Within r2SCAN+rVV10//rev-vdW-DF2, the reaction Al(N(CH3)2)2(iPr-amd)* → Al(N(CH3)2)(iPr-amd)* + N(CH3)2* on Al/Cu-terminated η2-CuAl(001) (axes b < c < a) (iPr-amd: N,N'-diisopropylacetamidinate) (remark: this method puts whole depositions too far uphill) is found to have a reaction energy (each species adsorbed separately) of 0.01 eV.
The etch step (*CH2)SiF3 + HF(g) + NH3(g) → *CH3 + NH3(g) + SiF4(g) (HF breaking the last Si-C back bond, with NH3 as the proton's relay) on α-cristobalite SiO2(101) with 4.9 single silanols per nm² (1.63 nm² cell) was studied in r2SCAN+rVV10 (remark: not checked against measurements), where its reaction energy (from the separated reactants to the separated products) equals -1.02 eV, its reaction energy (from the separated reactants to the separated products, at the best site found) equals -1.07 eV, its reaction energy (from the separated reactants to the adsorbed products, before desorption) equals -1.74 eV and its desorption energy of both gaseous products equals 0.72 eV.
Within optB88-vdW//rev-vdW-DF2, the reaction CH3OH* → CH2OH* + H* on Ru(0001) precovered with 1.3 dmbd per nm² (1.59 nm² cell, dmbd: 2,3-dimethylbutadiene) (remark: not checked against measurements) is found to have a reaction energy (each species adsorbed separately) of -0.06 eV.
splitting of Ru(CH₃)F₄* into RuF₄* + CH₃* on the mixed aluminum/ruthenium-terminated RuAl(110) surface was studied in RPBE//rev-vdW-DF2 (remark: this method puts whole depositions too far uphill), where its reaction energy (each species adsorbed separately) equals -0.30 eV.